Al2Ta4CN (P-3m1), P_N, 1 in 4
functional: vdW-DF3-opt1
mean density of states in a window of roughly ±0.4 eV centred on EF: 0.334 states/eV per atom

L12 Pd3Fe, W_Fe, 1 in 8
functional: DFT (PBEsol)
mean density of states in a window of roughly ±0.4 eV centred on EF: 1.033 states/eV per atom
spin polarization around the Fermi energy: -45.52 %
net spin magnetisation per cell: 30.66 μ_B
largest local spin magnetic moment μ_spin: 3.399 μ_B

Ni6ScP4 (P-6m2), V_P (q = 0) (9-fold site), 33-atom cell
functional: DFT (PBEsol)
mean density of states in a window of roughly ±0.4 eV centred on EF: 0.553 states/eV per atom

SnAuPt4 (P21/m), Ag_Pt (next to 1 Au, 10 Pt and 1 Sn), 1 in 16
functional: DFT (PBEsol)
mean density of states in a window of roughly ±0.4 eV centred on EF: 0.510 states/eV per atom

Al6Ag (I4/mmm), V_Al (q = 0) (site 1 of 3), 35-atom cell
functional: MS-PBEl
remark: doubtful
mean density of states in a window of roughly ±0.4 eV centred on EF: 0.327 states/eV per atom

Ta2Ba3LiO9 (P-3m1)
functional: DFT (PBEsol)
mean density of states in a window of roughly ±0.4 eV centred on EF: 0.643 states/eV per atom

NiPt5P (P4/mmm), As_P, 1 in 4
functional: DFT (PBEsol)
remark: doubtful
mean density of states in a window of roughly ±0.4 eV centred on EF: 1.129 states/eV per atom
spin polarization around the Fermi energy: -23.92 %
net spin magnetisation per cell: 3.635 μ_B
largest local spin magnetic moment μ_spin: 0.566 μ_B

Pd4Sr3Sb4 (Pmmm), Sb_Pd (q = 0) (site 2 of 3), 33-atom cell
functional: r2SCAN+SOC
mean density of states in a window of roughly ±0.4 eV centred on EF: 0.352 states/eV per atom

Al5Rh2 (P63/mmc), W_Rh (12-fold site), 1 in 8
functional: BLYP
mean density of states in a window of roughly ±0.4 eV centred on EF: 0.307 states/eV per atom

TiSi2 (P3212), Pd_Si, 1 in 18
functional: HSE12+SOC
mean density of states in a window of roughly ±0.4 eV centred on EF: 0.332 states/eV per atom

Y4O (Pm-3m), F_O, 1 in 8
functional: vdW-DF
mean density of states in a window of roughly ±0.4 eV centred on EF: 1.171 states/eV per atom

AlPtRh2 (I-4m2), In_Al, 1 in 8
functional: r2SCAN+rVV10
mean density of states in a window of roughly ±0.4 eV centred on EF: 0.961 states/eV per atom

Ca2Mg10AlGa3 (C2)
functional: DFT (r2SCAN)
mean density of states in a window of roughly ±0.4 eV centred on EF: 0.356 states/eV per atom

Y6As2PS3 (P-1)
functional: r2SCAN-L
mean density of states in a window of roughly ±0.4 eV centred on EF: 0.328 states/eV per atom

NiCo7Ru4 (P3m1), Pt_Ru (site 4 of 4), 8.33% Pt
functional: DFT (PBEsol)
mean density of states in a window of roughly ±0.4 eV centred on EF: 1.159 states/eV per atom
spin polarization around the Fermi energy: -18.17 %
net spin magnetisation per cell: 29.41 μ_B
largest local spin magnetic moment μ_spin: 1.731 μ_B

InZr3N (Cmcm)
functional: hybrid DFT (HSE06)
mean density of states in a window of roughly ±0.4 eV centred on EF: 0.418 states/eV per atom